{"compound": "bare Ir(111) surface", "system": "band of the skeletal bend at N bonded to two C and two Ir (mixed with the rock of CH3 bonded to N; the highest in wavenumber of 3 such; one mode per cell) at the reacting site before the step SiMe3* → SiMe2* + Me* (earlier: SiMe3(NMe2) dissociates at its bond to NMe2), 1.0 nm² surface cell", "method": "r²SCAN+rVV10", "share of the named motion in the band [%]": 53}
{"compound": "IrSi", "space_group": "Pnma", "system": "In migration by the interstitial mechanism, axes b < a < c", "method": "DFT-r2SCAN", "Bader charge of In (in the lowest state) [e]": 0.88, "magnetic moment of In (in the lowest state) [μB]": 0, "relaxation volume (in the lowest state) [Å³]": 27.0, "shortest In-Si distance (in the lowest state) [Å]": 2.64, "shortest In-Ir distance (in the lowest state) [Å]": 2.65}